Computed values

Formula & Case & Theory & Remark & (+6/+5) thermodynamic transition level above the valence band edge [eV] & (+5/+4) thermodynamic transition level above the valence band edge [eV] & (+4/+3) thermodynamic transition level above the valence band edge [eV] & (+3/+2) thermodynamic transition level above the valence band edge [eV] & (+2/0) thermodynamic transition level above the valence band edge [eV] \\
\hline
W_i in amorphous HfO$_2$ & most stable site in each amorphous cell, cell-averaged & PBEsol on r²SCAN geometries & not checked against measurements; a learned potential made the glass; this method may prefer other sites & 1.73 & 2.13 & 2.40 & 2.47 & 2.71 \\